{"formula": "Bi2Si3O9(0001) surface", "sg": "P63/m", "case": "Bi termination above 3 O", "xc": "r²SCAN", "surface energy [J/m2]": 0.47}
{"formula": "orthorhombic LaRhO3(010) surface", "case": "a half layer of Rh termination above O", "xc": "r²SCAN", "surface energy [J/m2]": 2.08}
{"formula": "Cu2CdSiSe2S2(100) surface", "sg": "C2", "case": "a half layer of Cu termination above SeS", "xc": "r²SCAN", "surface energy [J/m2]": 0.33}
{"formula": "K2PdCl4(100) surface", "sg": "P4/mmm", "case": "a half layer of K termination above 2 Cl", "xc": "r2SCAN+rVV10", "surface energy [J/m2]": 0.27}
{"formula": "LaYMn4Ge4(001) surface", "sg": "P4/mmm", "case": "a half layer of La termination above Ge", "xc": "r²SCAN", "surface energy [J/m2]": 1.22}
{"formula": "Ba2Ge2Te5(010) surface", "sg": "Pna21", "case": "Te termination above GeTe, Te and Te", "xc": "r2SCAN+rVV10", "surface energy [J/m2]": 0.46}
{"formula": "SrMg4Ge2", "sg": "P42/mnm", "case": "(211) surface, ending in Mg over MgGe", "xc": "r²SCAN", "surface energy [J/m2]": 0.77}
{"formula": "Ba4YCo3O12(100) surface", "sg": "C2/m", "case": "O termination above Ba", "xc": "r²SCAN", "surface energy [J/m2]": 0.90}
{"formula": "Bi2O2S", "sg": "I4/mmm", "case": "(101) surface, ending in Bi over O", "xc": "r²SCAN", "surface energy [J/m2]": 0.43}
{"formula": "pyrite-type MgTe2(210) surface", "sg": "Pa-3", "case": "a half layer of Te termination above a half layer of Mg, a half layer of Te and Te", "xc": "r2SCAN+rVV10", "surface energy [J/m2]": 0.55}
{"formula": "Ba3BiRu2O9(010) surface", "sg": "C2/c", "case": "a half layer of Ba2Bi2 termination above O", "xc": "r²SCAN", "surface energy [J/m2]": 0.69}
{"formula": "Ti2GeSi(001) surface", "sg": "P21/m", "case": "Ge termination above Ti", "xc": "r²SCAN", "surface energy [J/m2]": 2.12}
{"formula": "Sc2SbSe(011) surface", "sg": "Pmmn", "case": "Se termination above Sc", "xc": "r²SCAN", "surface energy [J/m2]": 0.84}
{"formula": "ZnBeSe2(110) surface", "sg": "Pmc21", "case": "ZnBeSe2 termination above ZnBeSe2", "xc": "r²SCAN", "surface energy [J/m2]": 0.40}
{"formula": "NiAs-type CrSe", "sg": "P63/mmc", "case": "(10-11) surface, ending in half a plane of Cr over Se", "xc": "r²SCAN", "surface energy [J/m2]": 0.59}
{"formula": "BaMg2F6(112) surface", "sg": "P4/mmm", "case": "Mg termination above 2 F", "xc": "r²SCAN", "surface energy [J/m2]": 0.62}
{"formula": "ScAlTeO6(10-11) surface", "sg": "P-31c", "case": "a half layer of ScO2 termination above Al", "xc": "r²SCAN", "surface energy [J/m2]": 1.62}
{"formula": "Ni(BF4)F(110) surface", "sg": "C2/c", "case": "F termination above B, F and F", "xc": "r2SCAN+U", "surface energy [J/m2]": 0.29}
{"formula": "SrZn(CO3)2(10-14) surface", "sg": "R-3", "case": "O termination above O and C", "xc": "r²SCAN", "surface energy [J/m2]": 0.43}
{"formula": "barite-type BaSeO4(100) surface", "case": "O termination above Ba", "xc": "r²SCAN", "surface energy [J/m2]": 0.59}
{"formula": "C8H4O4Sn(001) surface", "sg": "C2", "case": "H termination above H and C", "xc": "r2SCAN+rVV10", "surface energy [J/m2]": 0.09}
{"formula": "Sr3In2Ge", "sg": "Cmcm", "case": "(021) surface, ending in Sr over SrGe and In", "xc": "r²SCAN", "surface energy [J/m2]": 0.70}
{"formula": "Nb2VO6(100) surface", "sg": "P42/mnm", "case": "3 O termination above Nb2V", "xc": "r²SCAN", "surface energy [J/m2]": 1.22}
{"formula": "Ti2NbSi6", "sg": "C222", "case": "(110) surface, ending in half a plane of Ti over 2 Si", "xc": "r²SCAN", "surface energy [J/m2]": 1.98}